## MgCu6Zn6 (P6/mmm), (10-11) surface, 11.4 Å film
GGA-PBEsol results
work function: 4.53 eV

## Ag<sub>2</sub>AsS<sub>3</sub> (010) (Imm2), 11.4 Å thick
r²SCAN results
mean distance to the nearest neighbour: 2.335 Å
distance between the film's outermost nuclei: 9.397 Å
shortest distance between two atoms: 2.190 Å

## YPt<sub>2</sub>Cu (P4/mmm), substitutional Ni on the Pt site, on 1 of 16 sublattice sites
HSE results
density of states within about 0.4 eV of the Fermi level: 0.136 states/eV per atom

## Y<sub>4</sub>Ir<sub>2</sub>Pd (0001) (R-3m), 15.6 Å thick
vdW-DF-C09 results
work function: 1.89 eV